{"compound": "hexagonal GeSb4Te7", "space_group": "P-3m1", "system": "interstitial Fe", "method": "the study of a defect (r2SCAN+rVV10, against HSE06's band edges)", "ΔH_f of the defect at E_F = E_VBM + E_g/2 in its most favorable growth limit [eV]": 1.58, "energy to form the interstitial from its elemental reservoir at a mid-gap Fermi level [eV]": 1.46}
{"compound": "MgHgZn2Se4", "space_group": "I-42m", "method": "derived from a search for surface states (r2SCAN+rVV10)", "remark": "may differ on a face or cut of like energy", "semilocal E_g(surface)/E_g(bulk) [%]": 93}
{"compound": "Fe3Al2", "space_group": "Fdd2", "method": "DFT (r2SCAN)", "highest magnetic moment on any atom [Bohr magnetons]": 2.60, "net magnetization [T]": 1.34, "magnitude of the spin polarization at the Fermi level [%]": 60, "magnetic energy difference ΔE = E_other − E_FM (lowest-energy other order) [meV per magnetic atom]": 71}
{"compound": "Ga1 O1 Y3", "space_group": "Pnma", "system": "(0 0 1) slab", "method": "r2SCAN+rVV10", "electron work function [eV]": 2.77}
{"compound": "B4 Ir4 Sr1", "space_group": "P4₂/n", "method": "DFT (r2SCAN)", "bulk modulus K [GPa]": 229}
{"compound": "Hf3Te4", "space_group": "C2/m", "method": "r2SCAN+rVV10", "total magnetic moment per atom [μB/atom]": 0.00}
{"compound": "Ag1 Te2 Tm1", "space_group": "P3m1", "method": "r2SCAN+rVV10", "bulk modulus K [GPa]": 51}
{"compound": "Cu2HgSiTe2Se2", "space_group": "Fmm2", "method": "r2SCAN+rVV10", "ΔH_f [eV/atom]": -0.22}